Simulation summary

[HSE12s] 1T-PdSe2, neutral Vac_Pd, 27-atom cell: electronic density of states near the Fermi level (within about 0.4 eV) = 0.344 states/eV per atom
[PBEsol] L12 FePd3 (Pm-3m), Ca_Pd, 1 in 24: electronic density of states near the Fermi level (within about 0.4 eV) = 0.997 states/eV per atom, spin polarization around the Fermi energy = -55.86 %, largest local spin magnetic moment μ_spin = 3.295 μB
[HSE06] hexagonal Sc10Ga3As3 (P-62m), Zn_Ga, 1 in 6: electronic density of states near the Fermi level (within about 0.4 eV) = 0.479 states/eV per atom
[BEEF-vdW] orthorhombic NbMo11Al4 (Amm2), Ga_Al (next to 11 Mo and 1 Nb), 1 in 8: electronic density of states near the Fermi level (within about 0.4 eV) = 0.438 states/eV per atom
[HSE06] 1T-TaS2, Pt_Ta, 1 in 9: electronic density of states near the Fermi level (within about 0.4 eV) = 0.336 states/eV per atom
[HSE06] monoclinic Sc4BBrCl4 (C2/m), neutral Vac_Sc (next to 2 B, 2 Br and 2 Cl), 30-atom cell: electronic density of states near the Fermi level (within about 0.4 eV) = 0.199 states/eV per atom
[r2SCAN+SOC] monoclinic Ti4Nb3VN8 (Cm), Mo_Ti (site 3 of 4), 1 in 12: electronic density of states near the Fermi level (within about 0.4 eV) = 0.432 states/eV per atom
[PBEsol] Hf2Mn3Ga (R-3m): electronic density of states near the Fermi level (within about 0.4 eV) = 1.111 states/eV per atom
[r2SCAN+rVV10] cubic MgNi3B (Pm-3m), neutral Vac_B, 35-atom cell (remark: doubtful: the average over energy may be far from the value at the Fermi level itself, and can even change the other way): electronic density of states near the Fermi level (within about 0.4 eV) = 0.484 states/eV per atom
[PBEsol] tetragonal YPd9In2 (P4/mmm), neutral O_i, 24-atom cell: electronic density of states near the Fermi level (within about 0.4 eV) = 0.636 states/eV per atom
[r2SCAN+D3(BJ)] triclinic HfSnS2SeTe (P1): electronic density of states near the Fermi level (within about 0.4 eV) = 0.202 states/eV per atom, enthalpy of mixing ΔH_mix from the Pm end members Hf2S2SeTe and Sn2S2SeTe = 32.98 meV/atom
[PBEsol] rhombohedral RuCo2PtAl4 (R-3m), neutral Al_Pt, 32-atom cell: electronic density of states near the Fermi level (within about 0.4 eV) = 0.423 states/eV per atom
[r²SCAN] Mg4Pt5Al (P4/mmm), neutral Mg-on-Pt antisite (site 1 of 3), 40-atom cell: electronic density of states near the Fermi level (within about 0.4 eV) = 0.234 states/eV per atom
[LAK] trigonal Nb4MoCN4 (P3m1): electronic density of states near the Fermi level (within about 0.4 eV) = 0.155 states/eV per atom
[PBEsol] rhombohedral CuAg3Al3 (R3): electronic density of states near the Fermi level (within about 0.4 eV) = 0.299 states/eV per atom, shear modulus (VRH average) = 32.80 GPa, Young's modulus (Voigt–Reuss–Hill average) = 89.56 GPa, elastic stiffness constant C11 = 152.1 GPa, elastic stiffness constant C12 = 91.44 GPa, elastic stiffness constant C13 = 79.95 GPa
[HISS] rhombohedral La2Pt6PdB (R-3m), Ba_La, 1 in 8: electronic density of states near the Fermi level (within about 0.4 eV) = 0.399 states/eV per atom
[r²SCAN] Ru2Ni3CuAl6 (P4mm), neutral Cu-on-Ru antisite (site 2 of 2), 48-atom cell: electronic density of states near the Fermi level (within about 0.4 eV) = 0.348 states/eV per atom
[TPSS] monoclinic AlB3PAs3 (Pm), neutral Vac_As (site 2 of 3), 32-atom cell: electronic density of states near the Fermi level (within about 0.4 eV) = 0.117 states/eV per atom
[LDA] tetragonal Pt3Se4 (I4_1/amd), Sb_Pt (6-fold site), 1 in 12: electronic density of states near the Fermi level (within about 0.4 eV) = 0.391 states/eV per atom
[r2SCAN+rVV10] orthorhombic Fe2Co2PtNi3 (Pmm2): electronic density of states near the Fermi level (within about 0.4 eV) = 0.602 states/eV per atom, spin polarization around the Fermi energy = -56.44 %, largest local spin magnetic moment μ_spin = 3.250 μB
[OFR2] hexagonal YNi2Zn3 (P6/mmm), Hf_Y, 1 in 6: electronic density of states near the Fermi level (within about 0.4 eV) = 0.596 states/eV per atom
[HISS] hexagonal Ti2GaN (P6_3/mmc): electronic density of states near the Fermi level (within about 0.4 eV) = 0.292 states/eV per atom
[PBEsol] Ti2NbRu6Al3 (P-3m1), Ta substituting for Nb, 1 in 4: electronic density of states near the Fermi level (within about 0.4 eV) = 0.710 states/eV per atom
[r2SCAN-L] rhombohedral Sc4PdZnAl2 (R-3m), neutral Sc_Zn, 32-atom cell: electronic density of states near the Fermi level (within about 0.4 eV) = 0.812 states/eV per atom